monoclinic Au6 Ba2 In3 Tl3 (space group Pm) by DFT-r2SCAN → formation energy from the elements -0.48 eV/atom
(11-20) rhombohedral O2 Sc1 Sn1 surface (space group R-3m), slab thickness = 6.4 Å by DFT-HSE06 → calculated minimum direct band gap 0.433 eV
zircon-type yttrium vanadate, Pt substituting for vanadium (Pt_V), 25% Pt doping by DFT-PBEsol (remark: doubtful) → calculated widest band gap in the vicinity of the Fermi level 0.588 eV [experiment: undoped YVO4 (I41/amd): band gap 3.7 eV (phosphor host, Eu activated)]
tetragonal LaBCO (space group P4mm), Br substituting for O (Br_O) (site 3 of 4), 1 in every 28 substituted by TM → density of states within about 0.4 eV of the Fermi energy 0.352 states/eV per atom
delta-molybdenum monocarbide by PET-MAD-S 1.6 (machine-learned potential) → atomic volume 10.4 Å³ per atom
Ga4Al4AsSb7 (space group P1) by DFT-r2SCAN → lattice constant a 4.318 Å, length of lattice vector b 7.458 Å, c 14.93 Å
half-Heusler VCoGe, neutral vanadium antisite on the Co site, 24-atom host supercell, chemical potentials taken from the elemental phases by DFT-r2SCAN → ΔEf 3.54 eV
orthorhombic trizinc divanadate (space group Cmce), Br substituting for O (Br_O) (4-fold site), 1 in every 16 substituted by DFT (LDA) → total spin magnetic moment of the cell 1 μ_B, largest local magnetic moment (spin contribution) 0.910 μ_B
orthorhombic Ge1 Mn2 (space group Fmmm) by optPBE-vdW → net spin moment 1.74 μ_B/atom
tetragonal Cl4 Cs2 Mg1 (space group I4/mmm) by DFT (LDA) (remark: doubtful: it includes the strain energy of another functional's geometry) → formation energy from the elements -2.18 eV/atom
(001) orthorhombic lutetium sesquitelluride surface (space group Fddd), slab thickness = 18.9 Å by HISS+SOC → conduction band minimum below the vacuum level 3.85 eV
rhombohedral Ga1 Pd1 Sr1 Zn1 (space group R3m), neutral Pd antisite on the Ga site (Pd_Ga), supercell of 32 atoms by DFT-r2SCAN → average outward displacement of the defect's nearest neighbors -0.016 Å, maximum displacement of a host atom from its unrelaxed position 0.226 Å
(010) orthorhombic La2 Rh1 Sn4 surface (space group Amm2), slab thickness = 4.6 Å by DFT-r2SCAN → density of states within about 0.2 eV of the Fermi energy 0.580 states/eV per atom
trigonal Ag1 Au1 Cu1 In1 (space group P3m1) by DFT-PBEsol (remark: doubtful) → average band velocity magnitude at EF 8.949 10⁵ m/s
trigonal Al6 Cu3 Ni1 (space group P3m1), neutral vacant Cu site (Va_Cu) (site 3 of 3), supercell of 30 atoms by DFT-HSE06 → density of states within about 0.4 eV of the Fermi energy 0.195 states/eV per atom
tetragonal At1 Ba1 H1 (space group P4/nmm) by PET-MAD-S 1.6 (machine-learned potential) → minimum optical phonon frequency ω_min at the Γ point (imaginary modes negative) 45.89 cm^-1